{"compound": "cubic perovskite CsCaF3", "space_group": "Pm-3m", "method": "DFT (r2SCAN)", "effective mass of electrons [mₑ]": 0.45}
{"compound": "intermetallic NiAl5", "space_group": "R-3c", "method": "DFT (r2SCAN)", "density of states N(E) averaged over approximately EF ± 0.4 eV [states/eV per atom]": 0.455}
{"compound": "intermetallic AgCu2In", "space_group": "F-43m", "system": "at 6 GPa", "method": "DFT (PBEsol)", "mean atomic volume [A^3/atom]": 15}
{"compound": "AgCo3", "space_group": "Pm-3m", "method": "DFT (PBEsol)", "magnetization M [Bohr magnetons per atom]": 1.3}